DFT results

1. monoclinic RbLaW2O8 in C2/m: r²SCAN+rVV10, averaged at 300 K direction-averaged hole mass 5.30 m₀
2. cubic ZrW2O8 in P213: r²SCAN+rVV10, averaged at 300 K direction-averaged hole mass 7.14 m₀
3. rhombohedral LiLuS2 in R-3m: r²SCAN+rVV10, without spin-orbit coupling, averaged at 300 K, over all directions direction-averaged hole mass 0.89 m₀
4. C2N2 in Pbca: r²SCAN+rVV10, averaged at 300 K direction-averaged hole mass 3.99 m₀
5. wurtzite MgS in P63mc: r²SCAN+rVV10, without spin-orbit coupling, averaged at 300 K, over all directions direction-averaged hole mass 1.26 m₀
6. rhombohedral Ca12Bi7Ge12SbO48 in R-3: r²SCAN, without spin-orbit coupling, averaged at 300 K, over all directions direction-averaged hole mass 6.21 m₀
7. monoclinic Cd2Ge2AsP3 in C2: r²SCAN, without spin-orbit coupling, averaged at 300 K, over all directions direction-averaged hole mass 0.30 m₀
8. rhombohedral Bi3ScS6 in R-3: r²SCAN+rVV10, without spin-orbit coupling, averaged at 300 K, over all directions direction-averaged hole mass 1.37 m₀